Computed values

orthorhombic Ti₃SiO in Cmcm, arsenic substituting for silicon, 1 in 6 by HSE06 => density of states within about 0.4 eV of the Fermi level 0.301 states/eV per atom
rhombohedral SrPdBi₂O₆ in R3, lutetium substituting for strontium, 1 in 4 by r2SCAN => net spin moment of the cell 0.995 μB, largest spin moment on one atom 0.207 μB
tetragonal ZrRhCuSi₂ in I4̄m2, neutral copper vacancy defect, 25-atom cell, from the pure elements by PBEsol => formation energy 0.84 eV
Ta3B2 in P4/mbm, Ir substituting for Ta (6-fold site), 1 in 18 by rMS-RPBEl (remark: doubtful: it includes the strain energy of another functional's geometry) => substitution energy 1.72 eV
orthorhombic HfNi₃ in Pmmn by r2SCAN (remark: doubtful: the average over energy may be far from the value at the Fermi level itself, and can even change the other way) => density of states within about 0.4 eV of the Fermi level 0.602 states/eV per atom
tetragonal Ir₄Cu in I4/m, (101) face, 6.4 Å film by HSE06 => work function 4.79 eV
trigonal IrNi₃Se₈ in P3̄m1, sheet, 2 layers by r2SCAN+rVV10 => calculated band gap 0.00 eV
tetragonal Ti₂Pt in I4/mmm, cobalt substituting for platinum, 1 in 9 by PBEsol => density of states within about 0.4 eV of the Fermi level 0.737 states/eV per atom
monoclinic Cs₃Bi₃S₃Te₂Se in Cm by HSE06 => electron effective mass 0.21 electron masses
tetragonal Mo₇Ag in P4/mmm, neutral boron interstitial defect, 32-atom cell by r2SCAN => largest shift of a host atom 0.459 Å
CdSnO2 in P1, neutral O vacancy (next to 3 Cd and 1 Sn), 24-atom cell, from the pure elements by SevenNet-l3i5+D3(BJ) (machine-learned potential) => formation energy 2.41 eV
tetragonal YFePd₆ in P4/mmm, neutral iron vacancy defect, 32-atom cell, from the pure elements by PBEsol => formation energy 1.67 eV
tetragonal Pd₂AuAl in P4/mmm, cadmium substituting for palladium, 1 in 16 by r2SCAN+SOC => density of states within about 0.4 eV of the Fermi level 0.312 states/eV per atom
cubic ScRh₃C in Pm3̄m, neutral oxygen interstitial defect, 35-atom cell, from the pure elements by r2SCAN => formation energy -1.37 eV
tetragonal Y₅Ir₄Ni in P4/mmm, (110) face, 9.4 Å film by r2SCAN => mean distance to the nearest neighbour 2.816 Å, distance between the film's outermost nuclei 7.413 Å, shortest distance between two atoms 2.663 Å
orthorhombic HfIn₂ in Cmmm, (010) face, 6.7 Å film by rMS-RPBEl (remark: doubtful) => density of states within about 0.2 eV of the Fermi level 0.500 states/eV per atom
orthorhombic BaPtNiAl₅ in Imm2, (010) face, 14.4 Å film by r2SCAN => mean distance to the nearest neighbour 2.540 Å, distance between the film's outermost nuclei 13.14 Å, shortest distance between two atoms 2.237 Å
trigonal Mg₄Pd₂Ag₃ in P3̄m1, (101̄0) face, 15.6 Å film by MACE-MPA-0 (machine-learned potential) => surface energy 1.05 J/m²
monoclinic Ca₃Pd₄Bi₂ in C2/m by HSE06 (remark: doubtful: it includes the strain energy of another functional's geometry) => formation energy -0.82 eV per atom
tetragonal La₂Rh₂Au in P4/mbm, (100) face, 11.1 Å film by HSEsol+SOC (remark: doubtful: it includes the strain energy of another functional's geometry) => surface energy 1.25 J/m²
tetragonal Sc₅Ir₄Pd in P4/mmm by PBEsol => calculated band gap 0.00 eV
monoclinic Li₂Cu₂In₈As₃PS₈ in Pm by PET-OMat-S (machine-learned potential) => shear modulus (Hill average) 22.54 GPa, Young's modulus (Hill average) 58.57 GPa, highest zone-centre vibration of the computed cell 373.6 cm⁻¹, energy of mixing from LiCuIn4As2S4 and LiCuIn4P2S4 in the Pmn21 structure 0.126 meV/atom, Poisson's ratio (Hill average) 0.299, longitudinal speed of sound in a polycrystal 4.209 km/s
orthorhombic TaNbFe₂B₂ in Amm2, gallium substituting for boron (site 1 of 2), 1 in 10 by r2SCAN => lattice constant a 3.119 Å, lattice constant b 3.259 Å, lattice constant c 14.02 Å, mean distance from the doped site to its 2 nearest neighbours 2.057 Å, change in volume per atom 3.308 %
Ti2AlN in P63/mmc, Li substituting for Al, 1 in 8 by mBEEF (remark: doubtful: it includes the strain energy of another functional's geometry) => substitution energy 1.65 eV
trigonal YbAl₂Ge₂ in P3̄m1, (0001) face, 6.7 Å film by PBEsol => surface energy 0.99 J/m²
monoclinic ordered Sn₀.₃₁₂₅Ge₀.₂₅Si₀.₄₃₇₅ in Pm by PBEsol => shear modulus (Hill average) 32.89 GPa, Young's modulus (Hill average) 84.08 GPa, Poisson's ratio (Hill average) 0.278, Vickers hardness (empirical estimate) 4.966 GPa
Ba3In2As4 in C2/m, (110) surface, 12.5 Å film by PBEsol => calculated smallest direct gap 0.622 eV
tetragonal KMnCl₃ in P4/mbm, (100) face, 3.4 Å film by HSE06 (remark: not the ground state) => electron affinity 2.45 eV
monoclinic InGa₂P₃ in P2 by r2SCAN => lattice constant a 5.599 Å, lattice constant b 5.617 Å, lattice constant c 8.843 Å
tetragonal YAlSi in I4₁md, (110) face, 4.3 Å film by PBEsol => surface energy 1.29 J/m²
Mg6Pd2Cu in P-3m1 by optB86b-vdW => density of states within about 0.4 eV of the Fermi level 0.335 states/eV per atom
rhombohedral CuIrS₂ in R3̄m, (112̄0) face, 10.7 Å film by r2SCAN+SOC => electron affinity 4.87 eV